Task: estimate the HISS result for the (311) surface of Li2O (Fm-3m) (13.8 Å film).
Answer: ionization energy 5.66 eV

Task: estimate the HSE06 result for a Mn substitutional on vanadium in Nb<sub>3</sub>VS<sub>6</sub> (P6<sub>3</sub>22) (site fraction 1/4).
Answer: total magnetic moment per cell 10.58 Bohr magnetons and maximum atom-resolved spin moment 4.250 Bohr magnetons

Task: estimate the HISS result for the (10-10) surface of PtNi<sub>2</sub>Al<sub>3</sub> (P-3m1) (10.8 Å thick film) (remark: doubtful: it includes the strain energy of another functional's geometry).
Answer: surface formation energy 2.02 J/m²

Q: What does r²SCAN+D3(BJ) give for a neutral Ti monovacancy (next to 6 N) in Ti<sub>2</sub>Nb<sub>4</sub>CN<sub>5</sub> (P1) (36-atom host supercell, chemical potentials taken from the elemental phases)?
A: The defect formation energy is 2.39 eV.

Q: What does PBEsol give for La<sub>5</sub>Ag<sub>4</sub>Zn (P4/mmm)?
A: The atomic volume is 26.1 Å^3/atom.

Q: What does r2SCAN give for Pd5Ag2Bi (C2/m)?
A: The average DOS within approximately ±0.4 eV of the Fermi level is 0.389 states/eV per atom.

Task: estimate the TM result for the (110) surface of YPtPdIn (F-43m) (7.1 Å film) (remark: doubtful: it includes the strain energy of another functional's geometry).
Answer: surface formation energy 1.36 J/m²

Q: What does r²SCAN+SOC give for the (110) surface of Fe<sub>2</sub>AlSi (P4/mmm) (3.9 Å thick film)?
A: The surface formation energy is 1.70 J/m².

Q: What does r2SCAN give for the (10-10) surface of VMoSi (P-62m) (17.2 Å film)?
A: The surface formation energy is 2.61 J/m².

Task: estimate the r²SCAN+rVV10 result for a neutral Si monovacancy (site 7 of 11) in Ge<sub>5</sub>Si<sub>11</sub> (Cm) (periodic cell with 32 atoms).
Answer: theoretical ε(lowest unoccupied) − ε(highest occupied) 0.000 eV

Task: estimate the HSE06 result for Rb<sub>2</sub>KTa<sub>3</sub>O<sub>9</sub> (P3m1).
Answer: atomic volume 13.0 Å^3/atom

Q: What does HSE06 give for the (010) surface of SrNiF<sub>4</sub> (Cmc2<sub>1</sub>) (21.5 Å thick film) (remark: not the ground state)?
A: The maximum atom-resolved spin moment is 1.800 Bohr magnetons.

Task: estimate the HSE06 result for a Cs substitutional on Ba in Ba<sub>2</sub>HfMoO<sub>6</sub> (Fm-3m) (site fraction 1/8).
Answer: total magnetic moment per cell 7 Bohr magnetons and maximum atom-resolved spin moment 1.431 Bohr magnetons

Task: estimate the HSE06 result for Sb substituting for Ge (site 4 of 12) in SnGe6Si (Cm) (1 in 36).
Answer: substitution energy 0.92 eV

Task: estimate the r²SCAN+SOC result for Pd5Sn (Cmmm).
Answer: average DOS within approximately ±0.2 eV of the Fermi level 0.565 states/eV per atom

Q: What does r2SCAN give for a neutral Te-on-Cd antisite (next to 2 Se and 2 Te) in Cd<sub>3</sub>Zn<sub>2</sub>Se<sub>4</sub>Te (Imm2) (30-atom host supercell, chemical potentials taken from the elemental phases)?
A: The defect formation energy is 2.68 eV.

Q: What does rev-vdW-DF2 give for a neutral Si-on-Ge antisite (site 5 of 5) in Si<sub>8</sub>Ge<sub>5</sub>Sn<sub>3</sub> (P3m1) (64-atom host supercell, chemical potentials taken from the elemental phases) (remark: doubtful: it includes the strain energy of another functional's geometry)?
A: The defect formation energy is 0.02 eV.

Q: What does LDA give for Sc<sub>2</sub>In<sub>3</sub>N<sub>5</sub> (R3m)?
A: The m<sub>e</sub>* is 0.16 m_0.

Q: What does PBEsol give for a neutral Ru-on-Al antisite (8-fold site) in Ru<sub>3</sub>CoNi<sub>2</sub>Al<sub>6</sub> (I4/mmm) (periodic cell with 24 atoms)?
A: The average DOS within approximately ±0.4 eV of the Fermi level is 0.512 states/eV per atom, the degree of spin polarisation around E<sub>F</sub> is -2.94 %, the total magnetic moment per cell is 0.999 Bohr magnetons and the maximum atom-resolved spin moment is 0.547 Bohr magnetons.

Task: estimate the SevenNet-0 (machine-learned potential) result for Ba<sub>2</sub>CuSi<sub>3</sub> (Fmmm).
Answer: atomic volume 25.4 Å^3/atom

Task: estimate the LDA result for Rb<sub>2</sub>Cu<sub>2</sub>ZrS<sub>4</sub> (C2/m) (remark: doubtful: it includes the strain energy of another functional's geometry).
Answer: formation energy per atom -1.22 eV per atom

Q: What does rVV10 give for a neutral H interstitial in Mn<sub>2</sub>Ga<sub>2</sub>S<sub>5</sub> (P-3m1) (periodic cell with 36 atoms) (remark: not the ground state; doubtful: the moment doesn't fit the electron count, so bands are partly filled on this k-mesh)?
A: The average DOS within approximately ±0.4 eV of the Fermi level is 0.285 states/eV per atom, the degree of spin polarisation around E<sub>F</sub> is 20.11 %, the total magnetic moment per cell is 37.23 Bohr magnetons and the maximum atom-resolved spin moment is 4.214 Bohr magnetons.

Task: estimate the r²SCAN+rVV10 result for a neutral H interstitial in WMo<sub>2</sub>VTe<sub>8</sub> (P-6m2) (periodic cell with 36 atoms).
Answer: total magnetic moment per cell 2 Bohr magnetons and maximum atom-resolved spin moment 0.697 Bohr magnetons

Q: What does LDA give for a Cl substitutional on Te (site 3 of 3) in Mo<sub>4</sub>S<sub>2</sub>Se<sub>3</sub>Te<sub>3</sub> (P1) (site fraction 1/6) (remark: doubtful: it includes the strain energy of another functional's geometry)?
A: The substitution energy is -0.07 eV.

Q: What does PET-OMat-S (machine-learned potential) give for the (11-20) surface of MnSe (P63/mmc) (3.8 Å film) (remark: not the ground state)?
A: The surface formation energy is 0.17 J/m².

Task: estimate the BEEF-vdW result for the (100) surface of YPd<sub>5</sub>Al<sub>2</sub> (I4/mmm) (4.1 Å thick film) (remark: doubtful: it includes the strain energy of another functional's geometry).
Answer: surface formation energy 1.45 J/m²

Q: What does HSE06 give for a N substitutional on O in pinchite (Hg<sub>5</sub>O<sub>4</sub>Cl<sub>2</sub>) (site fraction 1/16)?
A: The theoretical largest gap near E<sub>F</sub> is 1.535 eV, the theoretical ε(lowest unoccupied) − ε(highest occupied) is 1.535 eV, the total magnetic moment per cell is 1 Bohr magnetons and the maximum atom-resolved spin moment is 0.772 Bohr magnetons.

Q: What does PBEsol+DMFT give for Fe<sub>5</sub>CoPt<sub>4</sub> (Pmmm)?
A: The theoretical band gap E<sub>g</sub> is 0.00 eV.

Task: estimate the r2SCAN result for the (100) surface of KSnBr<sub>3</sub> (Cmcm) (6.4 Å thick film).
Answer: theoretical min. direct gap 1.444 eV

Task: estimate the EAM (force field) result for TiMo<sub>6</sub> (Fmmm).
Answer: lowest zone-centre optic mode frequency (negative when imaginary) 60.07 1/cm

Task: estimate the TM result for the (100) surface of GdCu2Si2 (I4/mmm) (4.0 Å film) (remark: doubtful: it includes the strain energy of another functional's geometry).
Answer: surface formation energy 1.94 J/m²

Task: estimate the HSE06 result for Hf3TaRu2 (P4/mmm).
Answer: average DOS within approximately ±0.4 eV of the Fermi level 0.494 states/eV per atom